Calculated properties

cubic In₂O₃, +2.4% biaxial strain parallel to (001), zero out-of-plane strain by DFT (r2SCAN) => lowest optical-branch frequency at the BZ center (negative for an imaginary mode) 99.55 1/cm, average high-frequency dielectric constant 4.502, long-wavelength index of refraction (isotropic average) 2.122 [experiment: unstrained In2O3 (Ia-3): electronic permittivity = 4.08 (single crystal); unstrained In2O3 (cubic, Tl2O3 type, Ia-3): refractive index = 2.08 (at 589.3 nm)]
Al4N2AsSb in Pmm2 by hybrid DFT (HSE06) => lowest optical-branch frequency at the BZ center (negative for an imaginary mode) 69.32 1/cm
BiSbAs2 in R3m, +1% uniaxial strain along [1-100] by r²SCAN+D3(BJ) => lowest optical-branch frequency at the BZ center (negative for an imaginary mode) 45.43 1/cm
AlSiCN in P3m1, at 8 GPa by DFT-PBEsol => lowest optical-branch frequency at the BZ center (negative for an imaginary mode) 241.2 1/cm, average κ_L at 300 K 351.4 W/m·K, lattice thermal conductivity perpendicular to the c axis at 300 K 392.4 W/m·K, phonon thermal conductivity along the c-axis at 300 K 269.5 W/m·K, κ_l,avg (300 K, no isotope scattering) 364.7 W/m·K
Mg2SbN in R-3m by DFT-PBEsol => lowest optical-branch frequency at the BZ center (negative for an imaginary mode) 52.39 1/cm
Mg₅Pt₃ in Cmmm by DFT-PBEsol => lowest optical-branch frequency at the BZ center (negative for an imaginary mode) 55.80 1/cm
Hg₅SSe₄ in I4/mmm by DFT-PBEsol => lowest optical-branch frequency at the BZ center (negative for an imaginary mode) 26.42 1/cm
Tl₃SO₄F in P4̄3m, cell parameters taken from Cs₃SO₄F by SevenNet-l3i5 (machine-learned potential) => lowest optical-branch frequency at the BZ center (negative for an imaginary mode) -79.47 1/cm
Ta₃In in P4/mmm, (100)-plane biaxial strain: +1.2% by rev-vdW-DF2 => lowest optical-branch frequency at the BZ center (negative for an imaginary mode) 103.1 1/cm
Tl₄BiSb₃ in I4/mmm, cell parameters taken from In₄BiSb₃ by HSE06+D3(BJ) => lowest optical-branch frequency at the BZ center (negative for an imaginary mode) -75.94 1/cm
Ga₃PAsSb in Imm2 by PET-OMat-S (machine-learned potential) => lowest optical-branch frequency at the BZ center (negative for an imaginary mode) 60.04 1/cm
CdLuNO in Pmma by r²SCAN+D4 => lowest optical-branch frequency at the BZ center (negative for an imaginary mode) 58.64 1/cm
BaPdZn₂ in R3̄m, (0001)-plane biaxial strain: +3.6% by DFT (r2SCAN) => lowest optical-branch frequency at the BZ center (negative for an imaginary mode) 47.54 1/cm
Ag₂SiSe₃ in C2/c by DFT-PBEsol => lowest optical-branch frequency at the BZ center (negative for an imaginary mode) -47.14 1/cm
K2ZnCl4 in I4/mmm by PET-OMat-S (machine-learned potential) => lowest optical-branch frequency at the BZ center (negative for an imaginary mode) 48.11 1/cm
KBaAs in P6₃/mmc by PET-OMat-S (machine-learned potential) => lowest optical-branch frequency at the BZ center (negative for an imaginary mode) 57.96 1/cm